Calculations on La3SnC (space group Pm-3m) with DFT-r2SCAN yield a crystal density of 6.38 g/cc, an energy above the convex hull of competing phases of -25 meV atom⁻¹, a cohesive energy of 5.15 eV/atom and an electronic DOS g(E_F) of 0.48 per eV per atom.
Calculations on Ho3GaS6 (space group Cmc21, No. 36) with r2SCAN+rVV10 yield a crystal density of 5.67 g/cc and an energy above the convex hull of competing phases of -5 meV atom⁻¹.
With DFT-r2SCAN, we obtain for Heusler Rh2MnSn a crystal density of 10.31 g/cc, an energy above the convex hull of competing phases of -82 meV atom⁻¹, a cohesive energy of 4.94 eV/atom and an electronic DOS g(E_F) of 0.29 per eV per atom.
With DFT-r2SCAN, we obtain for Pb15TiO17 (space group Pmm2, No. 25) a crystal density of 8.78 g/cc, an energy above the convex hull of competing phases of 6 meV atom⁻¹ and a cohesive energy of 4.32 eV/atom.
With r2SCAN+rVV10, we obtain for Cu2CdSiSe3S (space group Pmn21, No. 31) a crystal density of 5.24 g/cc, an energy above the convex hull of competing phases of 3 meV atom⁻¹ and a cohesive energy of 3.70 eV/atom.
With DFT-r2SCAN, we obtain for LiZr2N3 (space group Immm) a crystal density of 5.47 g/cc, an energy above the convex hull of competing phases of -75 meV atom⁻¹ and a cohesive energy of 6.26 eV/atom.
Experimentally, ZrAl (Cmcm) has a density of 5.02 g/cm³ (X-ray density, Guinier X-ray diffraction). With DFT-r2SCAN, we obtain for B33 ZrAl a crystal density of 5.00 g/cc, an energy above the convex hull of competing phases of 22 meV atom⁻¹, a cohesive energy of 5.16 eV/atom and an electronic DOS g(E_F) of 0.58 per eV per atom.
Calculations on NiTh4S3 (space group I4/mmm, No. 139) with r2SCAN+rVV10 yield a crystal density of 9.55 g/cc, an energy above the convex hull of competing phases of -23 meV atom⁻¹, a cohesive energy of 6.62 eV/atom and an electronic DOS g(E_F) of 0.55 per eV per atom.
Calculations on SrZnO2 (space group Pnma, No. 62) with DFT-r2SCAN yield a crystal density of 5.58 g/cc, an energy above the convex hull of competing phases of -13 meV atom⁻¹ and a cohesive energy of 4.54 eV/atom.
With DFT-r2SCAN, we obtain for CdGeN2 (space group Pna21) a crystal density of 6.74 g/cc, an energy above the convex hull of competing phases of -7 meV atom⁻¹ and a cohesive energy of 3.74 eV/atom.
With HSEsol, we obtain for PdZn15Sn16Sb32 (space group P-4, No. 81) a crystal density of 5.81 g/cc and an energy above the convex hull of competing phases of 24 meV atom⁻¹.
Calculations on CaIr2GaSi (space group P4/nmm, No. 129) with DFT-r2SCAN yield a crystal density of 10.07 g/cc, an energy above the convex hull of competing phases of -59 meV atom⁻¹, a cohesive energy of 5.67 eV/atom and an electronic DOS g(E_F) of 0.29 per eV per atom.
Calculations on Zr4CuN2 (space group I4/mmm) with DFT-r2SCAN yield a crystal density of 7.07 g/cc, an energy above the convex hull of competing phases of 69 meV atom⁻¹, a cohesive energy of 6.35 eV/atom and an electronic DOS g(E_F) of 0.59 per eV per atom.
With r2SCAN+rVV10, we obtain for Rb3NbTe2Se2 (space group Fmm2, No. 42) a crystal density of 4.07 g/cc, an energy above the convex hull of competing phases of 30 meV atom⁻¹ and a cohesive energy of 3.60 eV/atom.
In experiments on BaICl (Pnma), the density is 4.6 g/cm³ (Eu-doped). Calculations on BaICl (space group P4/nmm, No. 129) with r2SCAN+rVV10 yield a crystal density of 4.73 g/cc, an energy above the convex hull of competing phases of 9 meV atom⁻¹ and a cohesive energy of 4.27 eV/atom.
With DFT-PBEsol, we obtain for Ti3AlB4 (space group P-6m2) a crystal density of 4.21 g/cc, an energy above the convex hull of competing phases of 10 meV atom⁻¹ and an electronic DOS g(E_F) of 0.30 per eV per atom.